Simulation summary

1. amorphous InGaZnO4 of low density (5.53 g/cm³), O atom (bonded to 2 In and 1 Ga; to 2 In and 2 Ga without the defect; 3.15 Å from the defect) at interstitial H (charge +1; as a hydroxyl; nearest metals Zn at 2.5 Å, Ga at 2.5 Å, Zn at 2.5 Å, Ga at 2.7 Å and Zn at 3.0 Å): r²SCAN (remark: such values missed their lab check; a learned potential made the glass) ¹⁷O C_Q 3.81 MHz, electric field gradient asymmetry parameter 0.44